Simulation summary

| compound | symmetry | system | method | remark | result |
|---|---|---|---|---|---|
| monoclinic zirconia | - | Ag substitutional on Zr, charge +2, spin 1/2, about C1 symmetry, nucleus: O with 1 Ag at 2.06 Å and 3 Zr at 2.19 to 2.38 Å, 2.72 Å from the atom with the most spin | PBEsol on HSE06 geometries | a lower, rearranged state exists | ¹⁷O A$_{iso}$ -1.82 MHz; anisotropic part b of the ¹⁷O hyperfine interaction (A∥ = a$_{iso}$ + 2b) -4.91 MHz; C$_Q$(¹⁷O) -7.08 MHz; integrated spin magnetization in the atom's Voronoi volume 0.030 electrons |
| monoclinic hafnium oxide | - | complex formed by a S substitutional on O and a Cu interstitial, charge 0, spin 1/2, on the O site with 3 Hf at a mean 2.08 Å, about C1 symmetry, nucleus: O with 4 Hf at 2.10 to 2.26 Å and 1 Cu at 2.31 Å, 2.31 Å from the atom with the most spin | DD-PBE0 on HSE06 geometries | this charge is never the stable one | ¹⁷O A$_{iso}$ -54.6 MHz; anisotropic part b of the ¹⁷O hyperfine interaction (A∥ = a$_{iso}$ + 2b) -10.6 MHz; C$_Q$(¹⁷O) 1.33 MHz; integrated spin magnetization in the atom's Voronoi volume 0.080 electrons |
| corundum (alumina) | - | complex formed by a Cl substitutional on O and a Ge substitutional on Al, charge +1, spin 1/2, about C1 symmetry, nucleus: O with 1 Ge at 1.83 Å and 3 Al at 1.85 to 2.02 Å, 1.83 Å from the atom with the most spin | DFT-HSE06 | this charge is never the stable one | ¹⁷O A$_{iso}$ -110 MHz; anisotropic part b of the ¹⁷O hyperfine interaction (A∥ = a$_{iso}$ + 2b) -19.3 MHz; integrated spin magnetization in the atom's Voronoi volume 0.108 electrons; net s-electron spin within the atom's projector augmented-wave sphere 0.012 electrons; N$_p$↑ − N$_p$↓ in the atom's PAW sphere 0.088 electrons |
| α-quartz silica | P3$_2$21 | complex formed by an As substitutional on Si and a Zr substitutional on Si, charge 0, spin 1/2, about C1 symmetry, nucleus: O with 1 Si at 1.63 Å and 1 As at 1.75 Å, 1.75 Å from the atom with the most spin | r²SCAN on HSE06 geometries | this charge is never the stable one; in a test radical the isotropic part was over 25% off the all-electron value | ¹⁷O A$_{iso}$ -42.3 MHz; anisotropic part b of the ¹⁷O hyperfine interaction (A∥ = a$_{iso}$ + 2b) -9.90 MHz |